Relaxed structures from a DFT study of (benzene)(1,3-cyclohexadiene)ruthenium adsorbed on bare θ-TaN(0001), ending in Ta

They can include metastable forms and reference structures, such as a clean host or a free molecule. Learned potentials proposed many of the starting structures, and made any amorphous part.

A slab (C12H14N36RuTa48), relaxed in r2SCAN+rVV10 with the first 36 atoms held:
111
Lattice="10.1499 0 0 -5.0749 8.79 0 0 0 30" pbc="T T F"
Ta 0 0 5
Ta 5.075 0 5
Ta 2.537 1.465 5
Ta 7.612 1.465 5
Ta 0 2.93 5
Ta 5.075 2.93 5
Ta -2.537 4.395 5
Ta 2.537 4.395 5
Ta 0 5.86 5
Ta 5.075 5.86 5
Ta -2.537 7.325 5
Ta 2.537 7.325 5
N 3.383 0 6.44
N 8.458 0 6.44
N 0.846 1.465 6.44
N 5.921 1.465 6.44
N -1.692 2.93 6.44
N 3.383 2.93 6.44
N 0.846 4.395 6.44
N 5.921 4.395 6.44
N -1.692 5.86 6.44
N 3.383 5.86 6.44
N -4.229 7.325 6.44
N 0.846 7.325 6.44
Ta 0 0 7.88
Ta 5.075 0 7.88
Ta 2.537 1.465 7.88
Ta 7.612 1.465 7.88
Ta 0 2.93 7.88
Ta 5.075 2.93 7.88
Ta -2.537 4.395 7.88
Ta 2.537 4.395 7.88
Ta 0 5.86 7.88
Ta 5.075 5.86 7.88
Ta -2.537 7.325 7.88
Ta 2.537 7.325 7.88
N 0.842 1.462 9.319
N 5.92 1.463 9.325
N 3.385 2.929 9.314
N 8.458 2.928 9.323
N 0.84 4.398 9.322
N 5.922 4.396 9.322
N -1.69 5.861 9.33
N 3.384 5.867 9.323
N -4.226 7.321 9.326
N 0.845 7.325 9.333
N -1.691 8.785 9.325
N 3.38 8.786 9.327
Ta 2.533 1.463 10.747
Ta 2.537 4.396 10.742
Ta 5.073 0.001 10.774
Ta 7.612 1.462 10.77
Ta -0.002 2.927 10.761
Ta 5.077 2.934 10.757
Ta -2.532 4.394 10.768
Ta 0 5.864 10.785
Ta 5.076 5.86 10.768
Ta -2.537 7.32 10.78
Ta 2.534 7.328 10.786
Ta 5.072 8.78 10.767
N 3.382 2.932 12.15
N 3.356 0.011 12.184
N 8.455 0.004 12.21
N 0.83 1.452 12.17
N 5.93 1.492 12.184
N -1.679 2.921 12.193
N 0.825 4.38 12.18
N 5.934 4.395 12.188
N -1.698 5.861 12.209
N 3.398 5.882 12.187
N 0.845 7.327 12.236
N 5.927 7.309 12.208
Ta 0.021 0.005 13.632
Ta 5.019 0.118 13.634
Ta 2.518 1.469 13.6
Ta 7.662 1.463 13.647
Ta 5.106 2.956 13.649
Ta 2.538 4.39 13.561
Ta 7.595 4.374 13.646
Ta -0.008 2.889 13.654
Ta -0.003 5.828 13.722
Ta 5.092 5.853 13.659
Ta -2.546 7.267 13.712
Ta 2.526 7.337 13.735
C 3.708 0.782 15.429
C 1.128 4.231 15.409
C 3.311 5.594 15.359
C 5.008 1.494 15.591
H 4.79 2.605 15.647
C 2.678 4.176 15.595
H 2.791 1.429 15.659
H 0.726 3.216 15.7
H 4.381 5.521 15.713
Ru 0.537 7.269 15.692
H -2.41 7.682 15.891
C -1.447 8.239 16.042
C 2.571 6.611 16.24
C 0.572 5.258 16.396
H 3.007 3.692 16.509
H 6.765 0.676 16.619
H 3.219 7.365 16.682
C 5.83 1.191 16.865
H -0.304 4.916 16.941
C 1.515 6.103 17.089
H 6.128 2.135 17.331
C -0.753 7.953 17.257
C 5.026 0.352 17.885
H -1.145 7.188 17.923
H 1.418 6.373 18.134
H 4.272 1.002 18.355
H 5.695 0.021 18.684

A slab (C12H14N36RuTa48), relaxed in r2SCAN+rVV10 with the first 36 atoms held:
111
Lattice="10.1499 0 0 -5.0749 8.79 0 0 0 30" pbc="T T F"
Ta 0 0 5
Ta 5.075 0 5
Ta 2.537 1.465 5
Ta 7.612 1.465 5
Ta 0 2.93 5
Ta 5.075 2.93 5
Ta -2.537 4.395 5
Ta 2.537 4.395 5
Ta 0 5.86 5
Ta 5.075 5.86 5
Ta -2.537 7.325 5
Ta 2.537 7.325 5
N 3.383 0 6.44
N 8.458 0 6.44
N 0.846 1.465 6.44
N 5.921 1.465 6.44
N -1.692 2.93 6.44
N 3.383 2.93 6.44
N 0.846 4.395 6.44
N 5.921 4.395 6.44
N -1.692 5.86 6.44
N 3.383 5.86 6.44
N -4.229 7.325 6.44
N 0.846 7.325 6.44
Ta 0 0 7.88
Ta 5.075 0 7.88
Ta 2.537 1.465 7.88
Ta 7.612 1.465 7.88
Ta 0 2.93 7.88
Ta 5.075 2.93 7.88
Ta -2.537 4.395 7.88
Ta 2.537 4.395 7.88
Ta 0 5.86 7.88
Ta 5.075 5.86 7.88
Ta -2.537 7.325 7.88
Ta 2.537 7.325 7.88
N 3.378 0.002 9.324
N 8.461 -0.001 9.32
N 0.85 1.467 9.331
N 5.919 1.465 9.32
N -1.687 2.927 9.318
N 3.378 2.93 9.334
N 0.849 4.393 9.334
N 5.915 4.393 9.318
N -1.687 5.862 9.321
N 3.382 5.855 9.324
N -4.23 7.326 9.322
N 0.843 7.319 9.32
Ta 7.612 4.394 10.739
Ta 0.003 0.002 10.77
Ta 2.537 1.466 10.789
Ta 7.612 1.461 10.754
Ta 0.004 2.933 10.779
Ta 5.072 2.93 10.765
Ta 2.534 4.395 10.793
Ta 0.005 5.856 10.776
Ta 5.074 5.862 10.764
Ta -2.54 7.328 10.762
Ta 2.538 7.321 10.755
Ta -0.006 8.785 10.757
N 5.925 1.447 12.17
N 0.858 1.458 12.226
N 3.386 2.93 12.227
N 8.447 2.91 12.159
N 0.844 4.394 12.245
N 5.916 4.404 12.162
N -1.693 5.874 12.173
N 3.398 5.881 12.179
N 0.848 7.33 12.179
N 5.914 7.325 12.197
N -1.699 8.773 12.192
N 3.382 8.783 12.179
Ta 7.594 1.429 13.627
Ta -2.533 4.396 13.559
Ta -2.547 7.311 13.64
Ta 2.543 7.361 13.61
Ta 0.032 8.77 13.605
Ta 5.077 8.767 13.65
Ta 2.572 1.406 13.742
Ta -0.05 2.861 13.68
Ta 5.095 2.906 13.678
Ta 2.577 4.421 13.745
Ta -0.026 5.901 13.735
Ta 5.036 5.856 13.66
C 8.332 3.115 15.326
C -1.777 5.656 15.368
C 4.266 4.334 15.486
H 7.707 2.226 15.642
Ru 1.553 3.025 15.631
C 7.519 4.398 15.617
H -2.342 6.558 15.739
C 4.656 2.893 15.79
H 5.024 5.097 15.803
C -0.365 5.608 15.929
H 3.55 1.022 16.07
C 3.416 2.113 16.167
C -0.574 3.097 16.184
C 2.945 4.575 16.223
H 2.619 5.62 16.193
H 5.499 2.745 16.469
H 6.916 4.399 16.518
H -0.094 6.481 16.514
C 0.019 4.338 16.552
H -0.583 2.297 16.921
H 0.459 4.398 17.545
C 2.992 2.507 17.6
C 3.098 4.048 17.667
H 1.973 2.155 17.847
H 4.07 4.352 18.076
H 3.64 2.015 18.336
H 2.335 4.474 18.32

A slab (C12H14N36RuTa48), relaxed in rev-vdW-DF2 with the first 36 atoms held:
111
Lattice="10.1844 0 0 -5.0922 8.8199 0 0 0 30.102" pbc="T T F"
Ta 0 0 5.017
Ta 5.092 0 5.017
Ta 2.546 1.47 5.017
Ta 7.638 1.47 5.017
Ta 0 2.94 5.017
Ta 5.092 2.94 5.017
Ta -2.546 4.41 5.017
Ta 2.546 4.41 5.017
Ta 0 5.88 5.017
Ta 5.092 5.88 5.017
Ta -2.546 7.35 5.017
Ta 2.546 7.35 5.017
N 3.394 0 6.462
N 8.487 0 6.462
N 0.849 1.47 6.462
N 5.941 1.47 6.462
N -1.698 2.94 6.462
N 3.395 2.94 6.462
N 0.849 4.41 6.462
N 5.941 4.41 6.462
N -1.698 5.88 6.462
N 3.394 5.88 6.462
N -4.243 7.35 6.462
N 0.849 7.35 6.462
Ta 0 0 7.907
Ta 5.092 0 7.907
Ta 2.546 1.47 7.907
Ta 7.638 1.47 7.907
Ta 0 2.94 7.907
Ta 5.092 2.94 7.907
Ta -2.546 4.41 7.907
Ta 2.546 4.41 7.907
Ta 0 5.88 7.907
Ta 5.092 5.88 7.907
Ta -2.546 7.35 7.907
Ta 2.546 7.35 7.907
N 3.396 2.94 9.345
N 0.845 1.468 9.351
N 5.941 1.468 9.356
N -1.697 2.938 9.355
N 0.844 4.413 9.353
N 5.943 4.412 9.353
N -1.696 5.881 9.361
N 3.395 5.887 9.355
N -4.24 7.347 9.357
N 0.848 7.351 9.364
N -1.696 8.815 9.356
N 3.392 8.816 9.358
Ta 5.09 0.001 10.811
Ta 2.541 1.469 10.784
Ta 7.638 1.468 10.808
Ta -0.001 2.937 10.798
Ta 5.094 2.944 10.791
Ta -2.541 4.408 10.805
Ta 2.546 4.412 10.779
Ta 0.001 5.884 10.82
Ta 5.093 5.881 10.805
Ta -2.545 7.345 10.816
Ta 2.543 7.354 10.822
Ta 5.089 8.811 10.805
N 3.367 0.013 12.221
N 0.832 1.46 12.212
N 5.951 1.498 12.221
N -1.684 2.932 12.236
N 3.396 2.942 12.193
N 0.829 4.396 12.217
N 5.954 4.412 12.226
N -1.703 5.881 12.246
N 3.411 5.903 12.227
N -4.235 7.335 12.249
N 8.483 0.005 12.252
N 0.847 7.354 12.277
Ta 2.532 1.467 13.646
Ta 2.547 4.406 13.61
Ta 0.023 0.007 13.677
Ta 5.034 0.127 13.685
Ta 7.685 1.47 13.696
Ta -0.006 2.9 13.699
Ta 5.124 2.967 13.683
Ta 7.623 4.392 13.688
Ta 5.104 5.873 13.703
Ta -0.003 5.846 13.762
Ta -2.557 7.295 13.75
Ta 2.531 7.361 13.776
C 3.318 5.618 15.413
C 3.758 0.837 15.493
C 1.13 4.256 15.466
H 2.828 1.485 15.712
C 5.052 1.552 15.65
H 4.826 2.675 15.685
C 2.679 4.203 15.654
Ru 0.55 7.309 15.723
H 0.723 3.231 15.754
H 4.399 5.543 15.766
H -2.379 7.765 15.958
C -1.406 8.318 16.106
C 2.582 6.643 16.294
C 0.572 5.284 16.452
H 3.017 3.703 16.568
H 6.847 0.784 16.667
H 3.237 7.398 16.743
C 5.889 1.271 16.919
H -0.314 4.946 17.002
C 1.516 6.137 17.141
C -0.695 8.037 17.319
H 6.158 2.232 17.392
C 5.113 0.405 17.944
H -1.089 7.272 17.999
H 1.416 6.414 18.193
H 4.36 1.047 18.446
H 5.805 0.064 18.731

A slab (C12H14N36RuTa48), relaxed in vdW-DF2 with the first 36 atoms held:
111
Lattice="10.427 0 0 -5.2135 9.03 0 0 0 30.819" pbc="T T F"
Ta 0 0 5.137
Ta 5.214 0 5.137
Ta 2.606 1.505 5.137
Ta 7.82 1.505 5.137
Ta 0 3.01 5.137
Ta 5.214 3.01 5.137
Ta -2.606 4.515 5.137
Ta 2.606 4.515 5.137
Ta 0 6.02 5.137
Ta 5.213 6.02 5.137
Ta -2.606 7.525 5.137
Ta 2.606 7.525 5.137
N 3.475 0 6.616
N 8.689 0 6.616
N 0.869 1.505 6.616
N 6.083 1.505 6.616
N -1.738 3.01 6.616
N 3.475 3.01 6.616
N 0.869 4.515 6.616
N 6.083 4.515 6.616
N -1.738 6.02 6.616
N 3.475 6.02 6.616
N -4.345 7.525 6.616
N 0.869 7.525 6.616
Ta 0 0 8.095
Ta 5.214 0 8.095
Ta 2.606 1.505 8.095
Ta 7.82 1.505 8.095
Ta 0 3.01 8.095
Ta 5.214 3.01 8.095
Ta -2.606 4.515 8.095
Ta 2.606 4.515 8.095
Ta 0 6.02 8.095
Ta 5.213 6.02 8.095
Ta -2.606 7.525 8.095
Ta 2.606 7.525 8.095
N 0.867 1.503 9.577
N 6.083 1.501 9.576
N -1.735 3.007 9.576
N 3.474 3.01 9.57
N 0.866 4.516 9.577
N 6.084 4.517 9.572
N -1.735 6.02 9.579
N 3.474 6.025 9.578
N 0.868 7.526 9.589
N 6.082 7.523 9.577
N -1.737 9.029 9.579
N 3.473 9.027 9.581
Ta 5.214 3.014 11.043
Ta 2.607 4.515 11.048
Ta 5.211 0.002 11.074
Ta 2.603 1.507 11.056
Ta 7.82 1.503 11.064
Ta 0.004 3.007 11.062
Ta -2.598 4.512 11.056
Ta 0.004 6.021 11.076
Ta 5.21 6.019 11.059
Ta -2.605 7.522 11.063
Ta 2.602 7.526 11.083
Ta 5.208 9.022 11.062
N 3.45 0.015 12.502
N 8.68 0.013 12.531
N 0.863 1.49 12.51
N 6.084 1.534 12.495
N -1.717 2.998 12.52
N 3.476 3.022 12.496
N 0.855 4.497 12.512
N 6.098 4.514 12.498
N -1.743 6.024 12.512
N 3.489 6.032 12.518
N 6.084 7.501 12.518
N 0.864 7.528 12.566
Ta 2.59 1.441 14.027
Ta 7.889 1.502 14.026
Ta -0.003 2.97 14.039
Ta 5.264 3.046 13.985
Ta 2.606 4.497 13.977
Ta 7.811 4.492 14.002
Ta 5.223 6.009 14.031
Ta -2.658 7.458 14.017
Ta -5.185 9.027 14.01
Ta 5.136 0.16 14.053
Ta -0.009 6.016 14.091
Ta 2.568 7.544 14.109
C 3.393 5.664 15.927
C 4.025 0.958 16.033
C 5.263 1.78 16.035
H 4.96 2.864 16.032
C 1.202 4.329 15.976
C 2.735 4.271 16.083
Ru 0.7 7.494 16.058
H 3.077 1.558 16.152
H 0.78 3.336 16.247
H 4.462 5.589 16.231
H 7.24 1.175 16.791
C 2.689 6.696 16.824
H -2.057 8.137 16.841
H 3.13 3.653 16.884
C 0.634 5.394 16.919
C -1.194 8.797 16.91
C 6.317 1.626 17.169
H 3.351 7.428 17.279
H -0.285 5.115 17.427
H 6.593 2.624 17.522
C 1.564 6.247 17.609
C -0.302 8.648 17.965
C 5.813 0.774 18.37
H 1.406 6.579 18.627
H -0.507 7.892 18.714
H 6.671 0.413 18.945
H 5.239 1.425 19.048
